Simulation summary

Crystal, System, Theory, Remark, Shift in gallium 2p3/2 core-electron binding energy (ΔCEBE) from Ga bonded to 3 C in the free Ga(CH₃)₃ molecule [eV]
"hydroxylated monoclinic ZrO2(-111), with 4.5 bridging OH per nm²", "Ga atom (bonded to 3 C, and to O of the surface) of intact adsorbed GaMe3, coverage 0.75 per nm²", PBEsol ΔSCF on r²SCAN+rVV10 geometries, not checked against measurements; a bond of the surface opens, -2.50